Calculated properties

Task: estimate the hybrid DFT (HSE06) result for Re3TcRu2B9 (space group P3m1).
Answer: calculated energy gap 0.0 eV

Task: estimate the r²SCAN+rVV10 result for NaBiCl4 (space group P2/c).
Answer: heat of formation -1.5 eV/atom